DFT-PBEsol predicts that nickel substituting for iron (Ni_Fe) in hexagonal Fe3Ge (8.33% Ni) has a DOS within ~0.4 eV of E_F of 0.868 states/eV per atom, a DOS spin polarization near E_F of -25.52 %, a total spin moment per cell of 22.77 μB and a highest spin moment of any atom of 2.152 μB.
HSE12 predicts that the (11-20) surface of Tl2MnSnCl6 in R-3 (3.7 Å film) (remark: not the ground state) has a net magnetic moment μ of 0.5 μB/atom.
DFT-PBEsol predicts that MoW2(001) surface in I4/mmm, No. 139 (9.4 Å film) has a DOS within ~0.2 eV of E_F of 1.049 states/eV per atom.
DFT-HSE06 gives the (100) surface of Al2PAs in Pca21 (13.6 Å film) an average nearest-neighbor distance of 2.347 angstrom, a geometric slab thickness excluding atomic radii of 12.28 angstrom and a shortest interatomic distance of 2.260 angstrom.
DFT-HSE06 gives AuIn(10-10) surface in P63/mmc, No. 194 (14.9 Å film) (remark: doubtful: it includes the strain energy of another functional's geometry) a γ_surf of 0.6 J/m2.
DFT-HSE06 gives CdCl6CsTl(11-20) surface in P312, No. 149 (10.2 Å film) a γ_surf of 0.1 J/m2.
MS-PBEl gives CaGaPt(11-20) surface in P-6m2, No. 187 (10.7 Å film) a vacuum work function of 3.5 eV.
HISS gives a neutral nickel-on-tin antisite defect (Ni_Sn) (site 2 of 2) in Ag3Ni3Sn2 in Pmm2, No. 25 (32-atom cell) a DOS within ~0.4 eV of E_F of 0.369 states/eV per atom.
HISS gives Mg2NiSi in P63/mmc a theoretical band gap E_g of 0.0 eV.
DFT-HSE06 predicts that Al2PBi in I-42d has an isotropic shear modulus μ (Hill approximation) of 37.51 GPa, a Hill-averaged Young's modulus of 94.43 GPa, an elastic stiffness c11 of 100.4 GPa, an elastic stiffness c12 of 46.49 GPa, an elastic stiffness c13 of 48.93 GPa and an elastic stiffness c33 of 97.86 GPa.
HSE12s predicts that selenium substituting for iodine (Se_I) in a sheet of ClI2Rh (1 in 16) has a theoretical width of the largest electronic gap close to E_F of 1.692 eV, a theoretical E_LUMO − E_HOMO of 1.692 eV, a total spin moment per cell of 1 μB and a highest spin moment of any atom of 0.533 μB.
DFT-r2SCAN gives GeMn3Si in R-3m, No. 166 an E_form of -0.1 eV/atom.
LAK gives B20 nickel monosilicide in P213, No. 198 a DOS within ~0.4 eV of E_F of 0.326 states/eV per atom.
optB88-vdW gives the (010) surface of Pt5In in Cmmm (11.9 Å film) a DOS within ~0.2 eV of E_F of 0.986 states/eV per atom.
DFT-PBEsol predicts that the (001) surface of PtPd2Cu in Cmcm (9.6 Å film) (remark: doubtful) has a DOS within ~0.2 eV of E_F of 1.440 states/eV per atom.
DFT-r2SCAN predicts that aluminum telluride(010) surface in Cc, No. 9 (12.7 Å film) has an ionization energy of 5.3 eV.